We ran r²SCAN on the H$_\text{i}$–Li$_\text{Ga}$ pair in beta-gallium sesquioxide (Ga site, CN = 4 (O), d$_{avg}$ = 1.84 Å, M = 2 μB (q = +1), 1 μB (q = 0)) (remark: from an extrapolated curve; such values missed their lab check) and found that its lattice relaxation energy in charge state +1, starting from the relaxed structure of charge state 0 is 0.76 eV and its Huang–Rhys factor in charge state +1, starting from the geometry of charge state 0 is 17. We ran r2SCAN with half a core hole on an O atom (neighbours Zn at 2.03 Å (which has 5 O), In at 2.14 Å (6 O), Zn at 2.15 Å (4 O), In at 2.19 Å (5 O)) in amorphous InZnO_x (In/Zn = 1/2) (sample 4, generated by quenching, no defect introduced, smeared by 1 eV, energy axis anchored to the peak position measured for ZnO) (remark: such values missed their lab check; a learned potential made the glass) and found that its X-ray absorption onset E$_{onset}$ at the O K edge (0.25 Mb criterion) is 531.32 eV, its center of gravity of the O K-edge absorption from 528 to 548 eV is 538.52 eV, its O K-edge NEXAFS peak position (1st of 3) is 533.6 eV, its O K-edge absorption peak energy (2nd of 3 peaks) is 535.0 eV and its hν at O K-edge XAS peak 3 of 3 is 539.3 eV. When the reaction O-TaCl3(OH)* + H2O → O-TaCl2(OH)2* + HCl (co-reactant's ligand exchange; following O-H* + TaCl5 → O-TaCl4* + HCl and then O-TaCl4* + H2O → O-TaCl3(OH)* + HCl; the grafted Ta is bonded to one O and one OH of the surface) on α-cristobalite SiO$_2$(101) with a single-silanol surface concentration of 4.9 × 10¹⁴ cm⁻² (slab area 1.63 nm² per cell) is calculated with HSE06-D3(BJ)//r2SCAN+rVV10 (remark: not checked against measurements), the reaction energy from separated reactants to separated products is 0.07 eV, the reaction energy from separated reactants to separated products at the most favorable site found is -0.10 eV, the energy of the adsorbed products relative to the separated reactants, prior to desorption is -0.38 eV and the gaseous product desorption energy is 0.45 eV. We ran PBE0-D3(BJ)/SMD//B3LYP-D4 on the attack of water on SiF$_3$-OTi(OH)$_3$ (a cluster representing titanium silicate) that breaks the Si–O bond in aqueous solution (neat H₂O, 3 added explicit H₂O, associative route other than the lowest-lying one located) (remark: this method missed its lab check; the metal has fewer neighbors than in many solids, so may react far more easily than its film; the metal may hold too few waters; forms with a further bridge, which can be much lower, were left out) and found that its largest free energy barrier at 25 °C measured from the reactants or any preceding minimum is 57.9 kJ mol⁻¹. When the Co_Ni substitution at the CSL Σ5 (310)[001] symmetric tilt boundary in CaF2-structured NiSi$_2$ (Γ = 1/0.92 atoms/nm²) is calculated with GGA-PBEsol (remark: not checked against measurements; the fracture surfaces are metastable; the cut leaves faces that lie above the crystal's plain ones), the change in ideal work of separation per segregant atom, Rice-Wang thermodynamic model, segregant at its most favourable site on either fracture surface (negative if embrittling) is 0.33 eV. When the reaction Ru(dmpd)2* → Ru(dmpd)* + dmpd* on Ru(10-11) (dmpd: 2,4-dimethylpentadienyl) is calculated with harmonic transition-state theory on r2SCAN+rVV10//rev-vdW-DF2 (remark: the same calculation in rev-vdW-DF2 missed its lab check on barriers; the path may rise further; only an estimate, as no saddle converged), the log10 of the forward rate coefficient in s⁻¹ at 200 °C is 11.9, the log10 of the forward rate coefficient in s⁻¹ at 300 °C is 12.1, the log10 of the forward rate coefficient in s⁻¹ at 400 °C is 12.2 and the log10 of the site-normalized backward rate constant in s⁻¹ at unit coverages, 300 °C is -25.5. When Au on Ga's site in InGaZnO4 in P2/m (Ga and Zn ordered in rows, charge -1, spin 1/2, about Cs symmetry) is calculated with r2SCAN on HSE06 geometries, the sum of Au atomic spin populations is 0.49 electrons, the sum of Ga atomic spin populations is 0.00 electrons, the sum of In atomic spin populations is 0.00 electrons, the sum of O atomic spin populations is 0.50 electrons and the sum of Zn atomic spin populations is 0.00 electrons. We ran PBE0-D3(BJ)/SMD//B3LYP-D4 on aq. Br$_2$ oxidation of In(OH)$_2$(H$_2$O)-PH$_2$ (In-P bond, InP cluster model) (extra explicit H2O: 3, etchant: 1 mol/L, path: alternative to lowest found, mechanism: multistep oxidation) (remark: this method missed its lab check; rough, as a constrained structure stands in for a saddle; the metal has fewer neighbors than in many solids, so may react far more easily than its film; the metal may hold too few waters; ωB97M-V's barriers on metals are below measured ones) and found that its largest free energy barrier at 25 °C measured from the reactants or any preceding minimum is 13.9 kJ mol⁻¹. When the etch step (*Si)SiCl3 → *SiCl + SiCl2(g) (SiCl2 leaving; once the site has reacted with 2 Cl2) on Si0.5Ge0.5(100)-(2×1), with one Cl on each dimer atom (at the Si that starts bonded to Cl at 2.05, Cl at 2.05, Cl at 2.06 and Si at 2.46 Å, whose 2.06 Å bond breaks, whose 2.46 Å bond breaks, 1.22 nm² cell) is calculated with r2SCAN+rVV10 (remark: includes the strain of a crowded layer; may include the relief of strain in an etched pit; one random arrangement of the alloy), the outward surface dipole change per cell from before to after the step, with any gas-phase product removed is -0.02 e Å. We ran GGA-PBEsol on vacancy-mediated Sc diffusion on the Ca sublattice in fluorite calcium difluoride (path: the lowest for long-range travel, charge -1) (remark: not checked against measurements) and found that its minimum eigenvalue of ΔP$_{ij}$ = P$_{ij}$(saddle) − ⟨P$_{ij}$(ground state)⟩, averaged over orientations, P being the elastic dipole tensor (positive for expansion) is 6.5 eV, its intermediate principal value of the saddle-point elastic dipole tensor relative to the orientation-averaged ground state (positive = expansive) is 13.3 eV and its ΔP$_{max}$, largest principal elastic dipole of the transition state after subtracting the orientation-averaged ground-state dipole (positive for dilatation of the crystal) is 14.4 eV. We ran r2SCAN+rVV10 on the etch step CF4(g) → CF3 (on 1 Rh) + F (on 3 Rh) (CF4 breaking its C-F bond) on bare Rh(111) (0.99 nm² cell) (remark: r2SCAN+rVV10's magnetism here may be an artefact) and found that its zero-point correction to the activation barrier from the adsorbed state is -0.10 eV, its difference in zero-point vibrational energy between the transition state and the separated reactants is -0.10 eV, its zero-point correction to the adsorption energy before reaction is 0.01 eV and its zero-point correction to ΔE$_r$, infinitely separated reactants to product is -0.07 eV. When a loss peak (mostly the symmetric N-H stretch of hydrogen-bonded NH2 bonded to Si) in the infrared difference spectrum (after less before, reacting groups only, field normal to the surface, 20 cm-1 line width) of the step N-H* + Hf(NMe2)4 → N-Hf(NMe2)3* + HNMe2 on β-Si$_3$N$_4$(10-10) with NH$_2$ and NH coverages of 4.5 and 4.5 nm⁻² (supercell cross-section 1.3 nm²) is calculated with r2SCAN+rVV10 (remark: not checked against measurements; the product may have lower forms), the IR intensity loss per cell (equivalent single line of the same peak height) is 9.6 km/mol. We ran PBEsol (partly with r2SCAN force constants) + T-matrix and Boltzmann transport on interstitial P in wurtzite GaN in P63mc (neutral, 1 unpaired electron, 1e20 defects/cm³) (remark: the same calculation in r2SCAN missed its lab check; leaves out scattering by the defect's spin or reorientation; from a small supercell, whose images affect the defect strongly) and found that its κ$_{lat}$ perpendicular to c at 300 K is 91.8 W/(m·K) and its κ$_L$ ∥ c at 300 K is 96.3 W/(m·K). We ran DD-r2SCAN on the H$_\text{i}$–W$_\text{Hf}$ pair in ordered Hf$_{0.5}$Zr$_{0.5}$O$_2$ in Pc, No. 7 (spin magnetic moments of 0 and 1 μB in charge states +3 and +2, respectively) (remark: the pair isn't bound at some charges; such values missed their lab check) and found that its luminescence band width at 0 K for capture of an electron by the defect with charge +3 is 0.52 eV. We ran r2SCAN+rVV10 on the band of the bend of CH bonded to two C and Si (mixed with the C-C stretch of CH bonded to two C; the 2nd highest in wavenumber of 3 such; one mode per cell) at the reacting site after the step Si-H* + CoCp2 → Si-C5H5* + CoH(C5H5) on H/Si(100)-(2×1) at 1 ML coverage (one H on each dimerized Si) (supercell cross-section 1.2 nm²) (remark: the product may have lower forms) and found that its vibrational frequency in the harmonic approximation is 1002 cm⁻¹. We ran HSE06 on an O dangling bond (backed by one Si) near the interface of SiO2 on Si(111) (4.2 Å into the amorphous SiO2 from interface 1) (remark: one site in one model; one charge is only metastable; the defect moves or rebonds away from this site; a nearby site is lower; a lower state of another sort isn't counted; its rebonding leaves an atom further out short of a bond; this method missed its lab check) and found that its thermodynamic charge-state transition energy (0/-1) from the top of the silicon valence band is 2.35 eV, its energy from the 0/-1 defect level up to the conduction band minimum of silicon is -1.22 eV, its ε(0/-1) − E$_{VBM}$, a-SiO$_2$ is 5.90 eV and its conduction band minimum of amorphous SiO$_2$ minus the (0/-1) charge transition level is 1.57 eV.